Computed values

PET-OMat-S (machine-learned potential) gives AuAgSn8 (C222) a volume of 26.5 Å³ per atom. PBEsol predicts that NiCuAl2 (P4/mmm) (+1.2% biaxial strain in the (001) plane) (remark: without LO-TO splitting) has a top optical phonon of 369 cm⁻¹.